Calculated properties

Calculations on YNaGeS4 (space group No. 4) with r2SCAN meta-GGA yield a smallest principal value of the conduction-band effective mass tensor of 0.70 m_e, a heaviest principal electron mass of 7.86 m_e, a m*_DOS,e of 2.12 m_e, an interband spacing to the next-higher band at the electron band edge of 0.63 eV, a closest approach in energy of the next band to the lowest conduction band in the vicinity of the CBM of 0.21 eV and an energy separation between the CBM and the opposite-spin conduction band edge of 0.00 eV.